PET-OMat-S (machine-learned potential) predicts that ScHfIrCo (F-43m) has an energy of formation of -0.7 eV/atom.
HSE06 gives a (110) slab of RhNbO4 (I4_1md) (11.9 Å film) a calculated band gap of 2.3 eV.
PBEsol predicts that a v_O⁰ center (site 4 of 5) in LiMnPO5 (P-1) (32-atom cell) has a net spin moment of the cell of 0.000 μB and a largest spin moment on one atom of 2.996 μB.
r2SCAN predicts that a Si_Ge⁰ center (site 7 of 8) in ordered Sn0.1875Si0.3125Ge0.5 (R3m) (48-atom cell) has a density of states within about 0.4 eV of the Fermi level of 0.050 states/eV per atom.
HISS predicts that a (110) slab of Y5RhAu4 (P4/mmm) (9.9 Å film) has a calculated band gap of 0.0 eV.
BEEF-vdW predicts that a (001) slab of K2TlVSe4 (I-42m) (11.4 Å film) (remark: doubtful: it includes the strain energy of another functional's geometry) has a surface energy of 0.2 J/m2.
MACE-MPA-0 (machine-learned potential) gives Pt2Ni2Cu3Ru (I4mm) a volume of 13 Å³/atom.
rVV10 predicts that V2MnBr6 (C2/m) (remark: not the ground state) has a net moment of 1.2 μB/atom.
rev-vdW-DF2 gives a (110) slab of MgCN2 (I-42d) (15.8 Å film) (remark: doubtful: it includes the strain energy of another functional's geometry) a surface energy of 0.4 J/m2.
GFN1-xTB (tight binding) predicts that TiV3N2 (Imma) has a volume of 10 Å³/atom.
PET-OMat-S (machine-learned potential) gives an Ir_Co center (next to 2 Ag, 8 Co and 2 Cu) in Co6AgCu (C2/m) (1 in 24) a substitution energy of 0.0 eV.
HSE06 gives a (001) slab of Sn3Se4 (C2/m) (12.4 Å film) a calculated smallest direct gap of 0.393 eV.